SnSc2C [R-3m, No. 166] by r2SCAN+D3(BJ)-ATM -> volume 18.1 Å³ per atom
CuTi3 [P4/mmm, No. 123] by GGA-PBEsol -> elastic constant C33 169.8 GPa, elastic constant C44 82.00 GPa, Poisson's ratio (Hill average) 0.313, longitudinal speed of sound in a polycrystal 5.965 km/s, transverse speed of sound in a polycrystal 3.113 km/s, elastic Debye temperature 418.6 K